DFT results

formula; symmetry; method; result
ScTaPbGe₃; C2; PET-OMAD-S (machine-learned potential); maximum phonon frequency at Γ (simulation cell) 263.4 1/cm
ordered InAs₀.₂₅P₀.₇₅; Amm2; DFT (r2SCAN); maximum phonon frequency at Γ (simulation cell) 321.8 1/cm
Pb4MoWO10; Cm; SevenNet-0 (machine-learned potential); "maximum phonon frequency at Γ (simulation cell) 880.4 1/cm; energy relative to the composition-weighted average of Pb₂MoO₅ and Pb₂WO₅ in their C2/m forms -0.034 meV atom⁻¹"
AgAuHgSiTe₄; I-4; DFT (LDA); "maximum phonon frequency at Γ (simulation cell) 339.1 1/cm; energy relative to the composition-weighted average of Ag₂HgSiTe₄ and Au₂HgSiTe₄ in their I-42m forms 1.023 meV atom⁻¹"